| compound | system | theory | remark | BE(Ir 4f7/2) relative to the Fermi edge with single-line experimental calibration [eV] | Ir 4f7/2 binding energy shift relative to the substrate peak [eV] | initial-state component of the Ir 4f7/2 binding energy shift with respect to the substrate line [eV] | Ir 4f7/2 XPS shift due to final-state effects, measured from the substrate's own peak [eV] |
|---|---|---|---|---|---|---|---|
| clean Ir(111) | surface Ir atom (bonded to H and 9 Ir; level with the adsorbate-free surface's top heavy atom; one of 2 alike) beside reacted SiHMe3 (split into C3H9Si (on Ir) and H (on Ir)), at a coverage of 0.98/nm² | r²SCAN ΔSCF on r²SCAN+rVV10 geometries | its lab check passed, but had no case like this; other products may be lower | 60.31 | -0.50 | -0.50 | 0.00 |